Calculated properties

compound, symmetry, system, theory, remark, result
α-cristobalite SiO2(101) with 4.9 single silanols per nm², -, "band of the O-H stretch of hydrogen-bonded OH bonded to Si (the higher in wavenumber of 2 such; one mode per cell) at the reacting site after the step Ru(chd)(CO)3 → Ru(chd)(CO)2* + CO (chd = 1,3-cyclohexadiene), 1.6 nm² cell", PBEsol, such values missed their lab check in r2SCAN+rVV10; the product may have lower forms, harmonic vibrational frequency 3596 cm⁻¹
clean Mo(110), -, "band of the scissor of CH2 bonded to C and three Mo (one mode per cell) at the reacting site before the step Et* + H* → C2H6 (earlier: C2H6 dissociates at a bond to H), 1.1 nm² cell", r2SCAN+rVV10, such values missed their lab check in r2SCAN+rVV10, harmonic vibrational frequency 1322 cm⁻¹; harmonic wavenumber after deuteration (H → D) 994 cm⁻¹
bare Ir(111), -, "band of the skeletal bend at CH bonded to two C, Ir and Pt (the higher in wavenumber of 2 such; one mode per cell) at the reacting site after the step Pt(MeCp)Me3 → C9H15Pt* + H* (Pt(MeCp)Me3 dissociates at a C-H bond of the ring's methyl), 1.0 nm² cell", rev-vdW-DF2, such values missed their lab check in r2SCAN+rVV10; the product may have lower forms, harmonic vibrational frequency 877 cm⁻¹
hexagonal GaN, -, "complex of a Si atom occupying a Ga lattice site and a Ca atom occupying a Ga lattice site (Si_Ga–Ca_Ga), charge 0, C1 symmetry, local vibrational mode: the 7th highest of 9, in a phonon gap", r2SCAN, "its lab check passed, but had no case like this", harmonic frequency 413 cm⁻¹; harmonic wavenumber for ²⁸Si → ³⁰Si isotopic substitution at the Si atom of the defect 407 cm⁻¹
HfO2, Pca21, "Si on Hf's site next to interstitial O, charge +2, at a 3-fold site of O, C1 symmetry, local vibrational mode: the highest of 4, an asymmetric O-O-Si stretch", HSE06 at r2SCAN's lattice, "its lab check passed, but had no case like this", harmonic frequency 1044 cm⁻¹
amorphous InGaZnO4 surface carrying 6.9 × 10¹⁴ OH/cm², -, "gain peak (mostly the O-H stretch of hydrogen-bonded OH bonded to Si) in the infrared difference spectrum (after less before, reacting groups only, field normal to the surface, 20 cm-1 line width) of the step O-SiH2(NEt2)* + H2O → O-SiH2(OH)* + HNEt2 (earlier: SiH2(NEt2)2 binds at O-H and loses NEt2 as HNEt2), 1.2 nm² cell", r2SCAN+rVV10, "such values missed their lab check in r2SCAN+rVV10; one small patch, and a learned potential made the glass; the product may have lower forms", harmonic vibrational frequency 3065 cm⁻¹
β-Si3N4(0001) with 6.0 NH2/nm² and 6.0 NH/nm², -, "band of the twist of CH2 bonded to C and Si (mixed with the rock of CH3 bonded to C; one mode per cell) at the reacting site after the step N-H* + Si(nPr)(OMe)3 → N-Si(nPr)(OMe)2* + MeOH, 1.5 nm² cell", r2SCAN+rVV10, such values missed their lab check in r2SCAN+rVV10; the product may have lower forms, harmonic vibrational frequency 1011 cm⁻¹
otherwise H-covered Si(110), -, "band of the bend of SiH bonded to three Si (4 modes per cell) beside the reacting site before the step SiH2Cl2(g) → SiH2Cl* + Cl* (at two bonded surface atoms (bare Ge and bare Ge)), 1.3 nm² cell", rev-vdW-DF2, -, intensity-weighted ⟨ν̃_harm⟩ 603 cm⁻¹
bare Ru(0001), -, "band of the antisymmetric C-H stretch of CH2 bonded to C and three Ru (one mode per cell) at the reacting site after the step ZnEt* → Zn* + Et* (earlier: ZnEt2 dissociates at its bond to Et), 1.0 nm² cell", PBEsol, such values missed their lab check in r2SCAN+rVV10; the product may have lower forms, harmonic vibrational frequency 2192 cm⁻¹